Computed values

Calculations on the gas-phase dissociative ionization e⁻ + MoMe(CO)2 → Mo(CO)2 + CH3⁺ + 2 e⁻ with r²SCAN-D4//ωB97X-D3(BJ) (remark: not checked against measurements; a ground state's spin is unsure) yield a minimum energy thermochemically required for the reaction at 0 K of 12.62 eV.
Calculations on B_S in free-standing monolayer 2H-MoS2 with rev-vdW-DF2 (remark: a lower bound, as the guest's own compounds aren't counted; not checked against measurements) yield an E_form (neutral, Mo-rich, α-B reservoir) of 2.67 eV and an E_form (neutral, S-rich, α-B reservoir) of 4.01 eV.
With HSE06-D3(BJ)//r²SCAN+rVV10, we obtain for the reaction H2S(g) → SH* + H* (dissociative adsorption) at two bonded surface atoms (bare Ge and bare Ge) on H-terminated Ge(110) except at the reaction site (A = 1.36 nm² per surface cell) (remark: not checked against measurements) an adsorption energy before reaction (negative if bound) of -0.81 eV and a reaction energy relative to the separated reactants of -1.92 eV.
Calculations on the reaction O-H* + MgCp2 → O-Mg(C5H5)* + CpH (first ligand exchange) on MgO(111) hydroxylated to 13.1 bridging OH per nm² (A = 0.91 nm² per surface cell) with r²SCAN+rVV10 yield a ZPE correction to the adsorption energy of the unreacted adsorbed state of 0.01 eV and a zero-point vibrational contribution to the energy of reaction, from isolated reactants to isolated products of -0.01 eV.